Computed values

hydrogenated amorphous silicon carbonitride (SiCN:H) with 39% H (modelled as Si36N22C28H54), reaction Si-N + H2S → Si-SH + H-N of one molecule with one Si-N bond, at one 1.81 Å bond picked as typical, with the attacked Si bonded to 1 H, 1 N and 2 C, and the leaving N to 3 Si at angles of 109° and 123° to the bond, in the product; r2SCAN+rVV10 (remark: the glass is a bond-switching model); distance from the attacked Si to the leaving N 2.47 Å; distance from the attacked Si to the molecule's S 2.21 Å; distance from the molecule's S to the transferred H 3.77 Å; distance from the leaving N to the transferred H 1.02 Å
amorphous silicon nitride with 20 at.% incorporated H (SiN:H, simulated as Si44N62H26), reaction Si-N + HF → Si-F + H-N of one molecule with one Si-N bond, at one 1.76 Å bond picked as typical, with the attacked Si bonded to 4 N, and the leaving N to 1 H and 2 Si at angles of 103° and 121° to the bond, in the product; r2SCAN+rVV10 (remark: the glass is a bond-switching model; the attacked bond doesn't fully break); distance from the attacked Si to the leaving N 1.91 Å; distance from the attacked Si to the molecule's F 1.74 Å; distance from the molecule's F to the transferred H 1.92 Å; distance from the leaving N to the transferred H 1.02 Å
amorphous Si28B24N54C8H10 cell representing SiBCN with 8 at.% H, reaction Si-N + NH3 → Si-NH2 + H-N of one molecule with one Si-N bond, one typical site with d(Si–N) = 1.75 Å, CN(attacked Si) = 4 N, CN(leaving N) = 3 Si, ∠Si–N–Si = 99° and 125° to this bond, evaluated in the reactant complex; r2SCAN+rVV10 (remark: the glass is a bond-switching model); distance from the attacked Si to the leaving N 1.75 Å; distance from the attacked Si to the molecule's N 4.30 Å; distance from the molecule's N to the transferred H 1.02 Å; distance from the leaving N to the transferred H 4.33 Å
amorphous Si40O40N18C10H14 cell representing SiOCN with 11 at.% H, reaction Si-N + NH3 → Si-NH2 + H-N of one molecule with one Si-N bond, at one 1.8 Å bond picked for a low transition state, with the attacked Si bonded to 1 O, 2 N and 1 C, and the leaving N to 3 Si at angles of 111° and 131° to the bond, in the product; r2SCAN+rVV10 (remark: the glass is a bond-switching model); distance from the attacked Si to the leaving N 2.96 Å; distance from the attacked Si to the molecule's N 1.71 Å; distance from the molecule's N to the transferred H 2.46 Å; distance from the leaving N to the transferred H 1.02 Å
amorphous Hf2Si2O5N2, reaction Si-N + HF → Si-F + H-N of one molecule with one Si-N bond, at one 1.7 Å bond picked as typical, with the attacked Si bonded to 2 O and 2 N, and the leaving N to 3 Si at angles of 122° and 123° to the bond, with the molecule beside it, before it reacts; r2SCAN+rVV10 (remark: a learned potential made the glass; other bonds change too); distance from the attacked Si to the leaving N 1.70 Å; distance from the attacked Si to the molecule's F 4.87 Å; distance from the molecule's F to the transferred H 0.96 Å; distance from the leaving N to the transferred H 4.81 Å